Calculated properties

C$_{10}$H$_{21}$NO$_7$ (#4) by r2SCAN+rVV10 shifted to the HSE06 gap => refractive index n (λ → ∞) 1.57, high-frequency relative permittivity 2.45, refractive index at a wavelength of 589 nm 1.58, optical birefringence (λ → ∞) 0.053, birefringence at 589 nm 0.058, Abbe number 69
NaMnSi2O6 (C2/c) by r2SCAN+U shifted to the HSE06 gap => refractive index n (λ → ∞) 1.75, high-frequency relative permittivity 3.08, refractive index at a wavelength of 589 nm 1.79, optical birefringence (λ → ∞) 0.136, birefringence at 589 nm 0.160, Abbe number 25; vs expt.: refractive index = 1.75 (namansilite (pyroxene), at 589 nm, least principal value, natural mineral)
CaB$_8$O$_{11}$(OH)$_4$ (#4) by r2SCAN shifted to the HSE06 gap => refractive index n (λ → ∞) 1.52, high-frequency relative permittivity 2.30, refractive index at a wavelength of 589 nm 1.53, optical birefringence (λ → ∞) 0.077, birefringence at 589 nm 0.079, Abbe number 87
Sb$_3$O$_4$Cl (#13) by r2SCAN shifted to the HSE06 gap => refractive index n (λ → ∞) 2.16, high-frequency relative permittivity 4.65, refractive index at a wavelength of 589 nm 2.24, optical birefringence (λ → ∞) 0.039, birefringence at 589 nm 0.039, Abbe number 19
C10H10O2 (P-1) by r2SCAN+rVV10 shifted to the HSE06 gap => refractive index n (λ → ∞) 1.89, high-frequency relative permittivity 3.58, refractive index at a wavelength of 589 nm 2.04, optical birefringence (λ → ∞) 0.698, birefringence at 589 nm 0.959, lowest photon energy with direct absorption coefficient α$_{dir}$ ≥ 1 μm⁻¹ 3.14 eV
Eu$_3$BiV$_4$O$_{16}$ (#21) by r2SCAN shifted to the HSE06 gap => refractive index n (λ → ∞) 2.03, high-frequency relative permittivity 4.11, refractive index at a wavelength of 589 nm 2.09, optical birefringence (λ → ∞) 0.201, birefringence at 589 nm 0.240, Abbe number 19
SrCaMg$_2$Cl$_8$ (#10) by r2SCAN+rVV10 shifted to the HSE06 gap => refractive index n (λ → ∞) 1.69, high-frequency relative permittivity 2.86, refractive index at a wavelength of 589 nm 1.71, optical birefringence (λ → ∞) 0.020, birefringence at 589 nm 0.021, Abbe number 48
ReNClF$_5$ (#11) by r2SCAN+rVV10 shifted to the HSE06 gap => refractive index n (λ → ∞) 1.94, high-frequency relative permittivity 3.77, refractive index at a wavelength of 589 nm 2.03, optical birefringence (λ → ∞) 0.755, birefringence at 589 nm 0.892, lowest photon energy with direct absorption coefficient α$_{dir}$ ≥ 1 μm⁻¹ 3.26 eV
Sr2OTe (P4/nmm) by r2SCAN+rVV10 shifted to the HSE06 gap => refractive index n (λ → ∞) 2.18, high-frequency relative permittivity 4.77, refractive index at a wavelength of 589 nm 2.30, optical birefringence (λ → ∞) 0.068, birefringence at 589 nm 0.098, Abbe number 14
Sr$_2$CuZn$_2$P$_3$ (#194) by r2SCAN shifted to the HSE06 gap => refractive index n (λ → ∞) 3.03, high-frequency relative permittivity 9.19, refractive index at a wavelength of 589 nm 3.54, optical birefringence (λ → ∞) 0.148, birefringence at 589 nm 0.283, lowest photon energy with direct absorption coefficient α$_{dir}$ ≥ 1 μm⁻¹ 2.31 eV
SrCeInBr$_6$ (#163) by r2SCAN+U shifted to the HSE06 gap => refractive index n (λ → ∞) 1.75, high-frequency relative permittivity 3.07, refractive index at a wavelength of 589 nm 1.79, optical birefringence (λ → ∞) 0.021, birefringence at 589 nm 0.022, Abbe number 31
Bi$_2$In$_4$S$_9$ (#165) by r2SCAN shifted to the HSE06 gap => refractive index n (λ → ∞) 2.95, high-frequency relative permittivity 8.70, refractive index at a wavelength of 589 nm 3.39, optical birefringence (λ → ∞) 0.048, birefringence at 589 nm 0.006, lowest photon energy with direct absorption coefficient α$_{dir}$ ≥ 1 μm⁻¹ 2.26 eV
chopinite trimagnesium phosphate (#14) by r2SCAN shifted to the HSE06 gap => refractive index n (λ → ∞) 1.59, high-frequency relative permittivity 2.53, refractive index at a wavelength of 589 nm 1.60, optical birefringence (λ → ∞) 0.032, birefringence at 589 nm 0.033, Abbe number 89; vs expt.: refractive index = 1.54 (farringtonite, at 589 nm, least principal value)
C$_{11}$H$_{10}$Cl$_2$N$_2$O$_4$ (#2) by r2SCAN+rVV10 shifted to the HSE06 gap => refractive index n (λ → ∞) 1.81, high-frequency relative permittivity 3.29, refractive index at a wavelength of 589 nm 1.91, optical birefringence (λ → ∞) 0.561, birefringence at 589 nm 0.740, lowest photon energy with direct absorption coefficient α$_{dir}$ ≥ 1 μm⁻¹ 3.25 eV
Rb$_2$CeTe$_3$ (#12) by r2SCAN+rVV10 shifted to the HSE06 gap => refractive index n (λ → ∞) 2.60, high-frequency relative permittivity 6.74, refractive index at a wavelength of 589 nm 2.47, optical birefringence (λ → ∞) 0.269, birefringence at 589 nm 0.206, lowest photon energy with direct absorption coefficient α$_{dir}$ ≥ 1 μm⁻¹ 1.56 eV
Tl$_2$Ca(CO$_3$)$_2$ (#166) by r2SCAN+rVV10 shifted to the HSE06 gap => refractive index n (λ → ∞) 1.94, high-frequency relative permittivity 3.76, refractive index at a wavelength of 589 nm 1.99, optical birefringence (λ → ∞) 0.204, birefringence at 589 nm 0.224, Abbe number 26
CaCr2O7 (P21) by r2SCAN shifted to the HSE06 gap => refractive index n (λ → ∞) 1.92, high-frequency relative permittivity 3.70, refractive index at a wavelength of 589 nm 2.00, optical birefringence (λ → ∞) 0.042, birefringence at 589 nm 0.037, Abbe number 16
TlBe$_2$(BO$_3$)F$_2$ (#155) by r2SCAN shifted to the HSE06 gap with spin–orbit coupling => refractive index n (λ → ∞) 1.65, high-frequency relative permittivity 2.74, refractive index at a wavelength of 589 nm 1.68, optical birefringence (λ → ∞) 0.029, birefringence at 589 nm 0.029, Abbe number 44
Hf$_{15}$SiO$_{32}$ (#1) by r2SCAN shifted to the HSE06 gap => refractive index n (λ → ∞) 2.05, high-frequency relative permittivity 4.20, refractive index at a wavelength of 589 nm 2.08, optical birefringence (λ → ∞) 0.059, birefringence at 589 nm 0.064, Abbe number 50
Na$_4$Mn$_2$O$_5$ (#70) by r2SCAN+U shifted to the HSE06 gap => refractive index n (λ → ∞) 1.87, high-frequency relative permittivity 3.48, refractive index at a wavelength of 589 nm 1.93, optical birefringence (λ → ∞) 0.165, birefringence at 589 nm 0.194, Abbe number 20
TlFeS$_2$ (#12) by r2SCAN shifted to the HSE06 gap => refractive index n (λ → ∞) 2.67, high-frequency relative permittivity 7.10, refractive index at a wavelength of 589 nm 3.02, optical birefringence (λ → ∞) 0.235, birefringence at 589 nm 0.337, lowest photon energy with direct absorption coefficient α$_{dir}$ ≥ 1 μm⁻¹ 2.48 eV
C$_{14}$H$_{10}$Au$_2$CuN$_6$ (#14) by r2SCAN+rVV10 shifted to the HSE06 gap => refractive index n (λ → ∞) 1.76, high-frequency relative permittivity 3.10, refractive index at a wavelength of 589 nm 1.79, optical birefringence (λ → ∞) 0.096, birefringence at 589 nm 0.105, Abbe number 34
TlMgFeCl5 (C2/c) by r2SCAN+U+rVV10 shifted to the HSE06 gap => refractive index n (λ → ∞) 1.82, high-frequency relative permittivity 3.32, refractive index at a wavelength of 589 nm 1.86, optical birefringence (λ → ∞) 0.039, birefringence at 589 nm 0.042, Abbe number 32
lithium strontium germanate (#152) by r2SCAN shifted to the HSE06 gap => refractive index n (λ → ∞) 1.71, high-frequency relative permittivity 2.93, refractive index at a wavelength of 589 nm 1.73, optical birefringence (λ → ∞) 0.002, birefringence at 589 nm 0.003, Abbe number 52